Calculated properties

Formula & Symmetry & Case & Functional & Remark & Result \\
\hline
polar orthorhombic (Pca21) Hf0.5Zr0.5O2 with Ba on 6.25% of the cation sites and W on 6.25% of the cation sites & - & stress-free, one quasi-random Hf14Zr14Ba2W2O64 cell, uniform polarization reversal with oxygen crossing the cation planes, through Pbcm & r2SCAN+rVV10 & - & average anion displacement during polarization switching, measured against the cations 0.849 angstrom; path-averaged dynamical charge of the anion -2.02 e \\
Ru & P6$_{3}$/mmc & periodically ordered alloy containing 1 Nb_Ru per 16 Ru lattice sites, P$\bar{6}$m2 Ru$_{15}$Nb cell, zero net charge, [0001] tensile loading, transverse and shear stresses relaxed & PBEsol & - & σ$_{true}$ (tension, ε = 1%) 5.64 GPa; σ$_{true}$ (tension, ε = 2.5%) 13.5 GPa; σ$_{true}$ (tension, ε = 5%) 24.7 GPa; σ$_{true}$ (tension, ε = 7.5%) 34.1 GPa; σ$_{true}$ (tension, ε = 10%) 40.4 GPa; σ$_{true}$ (tension, ε = 11.2%) 41.4 GPa \\
monoclinic HfO$_{2}$ & - & interstitial Ir atom, charge 0, spin 1/2, about C1 symmetry, nucleus: O with 1 Ir at 2.07 Å and 3 Hf at 2.15 to 2.20 Å, 2.07 Å from the atom with the most spin & r2SCAN on HSE06 geometries & this charge is never the stable one; in a test radical the isotropic part was over 25% off the all-electron value & isotropic ¹⁷O HFCC -8.47 MHz; axial component of the ¹⁷O hyperfine tensor, (A∥ − A$_{iso}$)/2 -1.18 MHz \\
amorphous Ga-Zn-O with Ga:Zn = 1:1 & - & Zn atom (bonded to 4 O; 2.69 Å from the defect) at interstitial H (charge +1; as a hydroxyl; nearest metals Zn at 2.3 Å, Ga at 2.3 Å, Zn at 2.4 Å, Ga at 2.6 Å and Ga at 2.6 Å) & r2SCAN & such values missed their lab check; a learned potential made the glass; the sign means little, as η is near 1 & C_Q (e²qQ/h) of ⁶⁷Zn 28.8 MHz; quadrupole asymmetry parameter η 0.91 \\
aqueous cleavage of the Si-N bond of Si(NH$_{2}$)(OH)$_{2}$-N(SiH$_{3}$)$_{2}$ (a cluster model of silicon nitride) by the HO$_{2}$⁻ anion with its O-O bond intact & - & with 3 extra explicit water molecules and 1 M etchant, via an associative route & ωB97M-V/C-PCM//B3LYP-D4 & this method missed its lab check & ΔG of the reactant complex vs. separated reactants (25 °C) -14.7 kJ mol⁻¹; Gibbs free energy of the first transition state (Si-O bond formation) relative to the separated reactants at 25 °C 37.1 kJ mol⁻¹; relative free energy ΔG of the adduct IM1 at 25 °C (separated reactants taken as zero) 15.9 kJ mol⁻¹; G$_{rel}$ of the 2nd TS (H transfer, 25 °C, reference: reactants at infinite separation) 33.7 kJ mol⁻¹; relative free energy at 25 °C of the adduct formed as the second intermediate, with the sum of the isolated reactants set to zero 10.7 kJ mol⁻¹; free energy of the Si–O bond-forming transition state TS3 relative to the isolated reactants at 25 °C 41.1 kJ mol⁻¹ \\
EtSH adsorbed on α-cristobalite SiO2(101) with 4.9 NH2 per nm² & - & coverage 0.61 per nm², intact & r2SCAN+rVV10 & the surface is metastable, as it has a lower form & smallest interatomic distance between non-bonded adsorbate H and surface O atoms 2.41 angstrom \\
encounter complex in the gas-phase protolytic reaction of HfI$_{4}$ with CH$_{3}$SH yielding Hf(CH$_{3}$S)I$_{3}$ and HI & - & total electron spin 0 & PW6B95-D3(BJ)//ωB97X-D3(BJ) & not checked against measurements & relative enthalpy at 298 K (vs. separated reactants) -59.5 kJ mol⁻¹ \\
HfO2 on Si(001) & - & O atom (bonded to 1 B at 1.36 Å and 1 Si at 1.70 Å with an angle of 135°; bonded to the added B; 0.2 Å into the Si from the interface) at a Si dangling bond (backed by two Si and one O) with B in place of the Si (charge 0; 0.9 Å into the Si from the interface) in a stack & PBEsol ΔSCF on HSE06 geometries & atoms' shifts narrowly missed their lab check; one small model of the interface; includes this model's interface dipole & core-level shift (CLS) of O 1s from its mean binding energy inside the pristine (defect-free) amorphous HfO$_{2}$ 1.24 eV; O 1s core-level shift in the initial-state approximation, relative to the average for atoms inside the amorphous HfO$_{2}$ in the absence of the defect 1.26 eV; ΔBE(O 1s), final-state component, w.r.t. avg. BE inside defect-free a-HfO$_{2}$ -0.02 eV \\